{"compound": "ZnCdSn2Sb4", "space_group": "I-4", "method": "WC", "mixing enthalpy with respect to I-42d ZnSnSb2 and I-42d CdSnSb2 [meV atom⁻¹]": 3.273}